DFT results

Compound; Symmetry; Theory; Remark; Result
Y5AgS8; I-4; r²SCAN; signs depend on the cell's orientation; "piezoelectric stress constant (e14) -0.46 C/m²; piezoelectric stress constant (e15) 0.15 C/m²; piezoelectric stress constant (e31) -0.05 C/m²; piezoelectric stress constant (e36) -0.47 C/m²"
Nb1 O12 P3 Ti1; R3c; r²SCAN; signs depend on the cell's orientation; "piezoelectric stress constant (e15) 0.03 C/m²; piezoelectric stress constant (e22) 0.04 C/m²; piezoelectric stress constant (e31) -0.08 C/m²; piezoelectric stress constant (e33) -0.11 C/m²"
Ca3Si2O7; Ima2; r²SCAN; signs depend on the cell's orientation; "piezoelectric stress constant (e15) -0.34 C/m²; piezoelectric stress constant (e24) -0.03 C/m²; piezoelectric stress constant (e31) -0.17 C/m²; piezoelectric stress constant (e32) 0.08 C/m²; piezoelectric stress constant (e33) 0.02 C/m²"
Ge1 Mg1 N2; I-42d; r²SCAN; signs depend on the cell's orientation; "piezoelectric stress constant (e14) 0.48 C/m²; piezoelectric stress constant (e36) 0.90 C/m²"
Ca2 Co1 O7 Si2; P-421m; r2SCAN+U and HSE06; signs depend on the cell's orientation; "piezoelectric stress constant (e14) 0.17 C/m²; piezoelectric stress constant (e36) -0.11 C/m²"
Bi6 Hf1 O16 P2; C2; r²SCAN; signs depend on the cell's orientation; "piezoelectric stress constant (e14) 0.19 C/m²; piezoelectric stress constant (e16) 0.14 C/m²; piezoelectric stress constant (e21) 1.09 C/m²; piezoelectric stress constant (e22) 1.93 C/m²; piezoelectric stress constant (e23) 0.82 C/m²; piezoelectric stress constant (e25) -0.45 C/m²"
Cd1 Cu2 S4 Si1; I-42m; r²SCAN; signs depend on the cell's orientation; "piezoelectric stress constant (e14) -0.32 C/m²; piezoelectric stress constant (e36) -0.19 C/m²"
LaCr3(BO3)4; R32; r2SCAN+U and HSE06; signs depend on the cell's orientation; "piezoelectric stress constant (e11) 0.77 C/m²; piezoelectric stress constant (e14) -0.36 C/m²"
In3AsSe2S; Pmn21; r2SCAN+rVV10 and r2SCAN; signs depend on the cell's orientation; "piezoelectric stress constant (e15) -0.16 C/m²; piezoelectric stress constant (e24) -0.29 C/m²; piezoelectric stress constant (e31) 0.08 C/m²; piezoelectric stress constant (e32) -0.15 C/m²; piezoelectric stress constant (e33) 0.01 C/m²"
Ag1 Cr1 Se2; R3m; r2SCAN and PBEsol+U; signs depend on the cell's orientation; "piezoelectric stress constant (e15) 0.01 C/m²; piezoelectric stress constant (e22) -0.15 C/m²; piezoelectric stress constant (e31) 0.00 C/m²; piezoelectric stress constant (e33) -0.24 C/m²"
Sn2GeSi; I-42d; r²SCAN; signs depend on the cell's orientation; "piezoelectric stress constant (e14) 0.03 C/m²; piezoelectric stress constant (e36) 0.03 C/m²"
Ca3C3Se; P-6m2; r²SCAN; signs depend on the cell's orientation; piezoelectric stress constant (e22) -0.68 C/m²